the reaction Ir(EtCp)(cod)* → Ir(EtCp)* + cod* on Al/Ir-terminated IrAl(110), cod: 1,5-cyclooctadiene / RPBE//rev-vdW-DF2 (remark: the path may rise further; only an estimate, as no saddle converged) / energy of the transition state relative to the gas-phase reactant: 2.26 eV
the reactant complex of the gas-phase oxidative addition Co(CO)2(NO) + CH3CH2I → Co(C2H5)I(CO)2(NO), singlet / ωB97X-D3(BJ) (remark: spin-contaminated) / entropy at 298 K and 1 bar relative to the separated reactants: -164.7 J/(mol K) / total Hirshfeld charge on the first reactant's atoms: -0.24 e / magnitude of the net spin population on the first reactant's atoms: 0.01
OH-terminated 4H-SiC(0001) (one OH per surface Si atom), reaction O-H* + SiMe3(NMe2) → O-SiMe3* + HNMe2 (SiMe3(NMe2) = (dimethylamino)trimethylsilane), 0.98 nm² cell, gas at 10 Pa / transition-state theory on HSE06-D3(BJ)//r²SCAN+rVV10 (remark: r2SCAN+rVV10 missed its lab check on sticking probabilities; a higher saddle may lie on the way; on the hexagonally stacked one of this polytype's two terraces) / log10 of the net rate per site in s⁻¹, ignoring competing reactions (150 °C): -19.3 / log10 of the net rate per site in s⁻¹, ignoring competing reactions (250 °C): -16.6 / log10 of the net rate per site in s⁻¹, ignoring competing reactions (350 °C): -14.8 / log10 of the net rate per site in s⁻¹, ignoring competing reactions (450 °C): -13.4
Ti adatom on free-standing monolayer GeS (puckered) / r²SCAN+rVV10 / most stable charge with Fermi level in mid gap: 0.00 e
180° wall with an (010) wall plane in the polar o-phase (Pca2_1) of Hf0.5Zr0.5O2, with the tetragonal pattern kept and the polar layers shifted by half a cell, cations ordered in planes that alternate along c, at -1% biaxial strain across the polar axis / r²SCAN+rVV10 (remark: not checked against measurements) / wall energy: 362.1 mJ/m² / barrier for the whole wall to move one step (with oxygen staying in its cation tetrahedron): 90.1 mJ/m² / field that removes the barrier for the whole wall to move at 0 K (with oxygen staying in its cation tetrahedron): 4.4 MV/cm / change in polarization across the wall (with oxygen staying in its cation tetrahedron): 114.2 μC/cm² / expansion across the wall: 8 pm
amorphous Ga2O3, O atom (bonded to 4 Ga; 3.60 Å from the defect) at interstitial H (charge -1; as H on metal; nearest metals Ga at 1.6 Å, Ga at 2.3 Å, Ga at 2.6 Å, Ga at 2.7 Å and Ga at 3.1 Å) / r2SCAN meta-GGA (remark: not checked against measurements; a learned potential made the glass; usually not the lowest form at this charge; includes a lasting rearrangement of the glass; without the cell's charged background, about 0.2 eV higher per unit of positive charge; with the core hole its sign may differ) / initial-state O 1s binding-energy shift (relative to its element's mean in the defect-free film): 0.00 eV / initial-state O 1s binding-energy shift (relative to the same atom without the defect): 0.02 eV
SiO2 (silicon(IV) oxide) (P3121), α-quartz structure, in compression along [10-10], other stresses relaxed / r2SCAN meta-GGA / transverse strain (along [-12-10], at 0.8% compressive strain): 0.1 % / transverse strain (along [-12-10], at 2% compressive strain): 0.3 % / transverse strain (along [-12-10], at 4% compressive strain): 0.7 % / transverse strain (along [-12-10], at 6% compressive strain): 0.9 % / transverse strain (along [-12-10], at 8% compressive strain): 1.3 % / transverse strain (along [-12-10], at 10% compressive strain): 1.7 %
polar orthorhombic (Pca21) Hf0.75Zr0.25O2 with Sr on 3.12% of the cation sites and compensating vacancies on 1.56% of the O sites, stress-free, one quasi-random Hf23Zr8SrO63 cell / DFT-LDA / mean static permittivity (at fixed strain): 22.0 / static permittivity along the long axis a (at fixed strain): 19.7 / static permittivity along b (at fixed strain): 23.6 / static permittivity along the polar axis c (at fixed strain): 22.8
pristine NiAl(110), surface Al atom (bonded to 6 Ni and 4 Al, and to Cl of the adsorbate; level with the adsorbate-free surface's top heavy atom) beside adsorbed atomic Cl, coverage 1.08 per nm² / r²SCAN ΔSCF on r²SCAN+rVV10 geometries (remark: its lab check passed, but had no case like this) / core-level Al 2p3/2 binding-energy shift (relative to the substrate's own line): 0.45 eV / initial-state part of the Al 2p3/2 shift (relative to the substrate's own line): 0.57 eV / final-state (screening) part of the Al 2p3/2 shift (relative to the substrate's own line): -0.12 eV
CH2CHCCH* decomposition to CH2CHCC* + H* over Mo/N-terminated β-Mo2N(001) / rev-vdW-DF2 (remark: the program warned about an electronic state) / C-H distance in the transition state (breaking bond): 1.63 Å / magnitude of the transition state's imaginary frequency (rigid slab): 709 cm-1 / net Bader charge on the adsorbate in the transition state: -1.53 e / zero-point correction to the forward barrier: -0.11 eV
bond scission in SiH3SiH* giving SiH3* and SiH* on C49-TiSi2(021) terminated by Si atoms (lattice constants a < c < b) / RPBE//rev-vdW-DF2 (remark: not checked against measurements) / reaction energy (each species adsorbed separately): -0.71 eV
wurtzite GaN with Ca on 4.17% of the cation sites and Hf on 4.17% of the cation sites, stress-free, one quasi-random Ga44Ca2Hf2N48 cell / DFT-LDA (remark: not checked against measurements) / longitudinal sound speed along c at open circuit: 7.50 km/s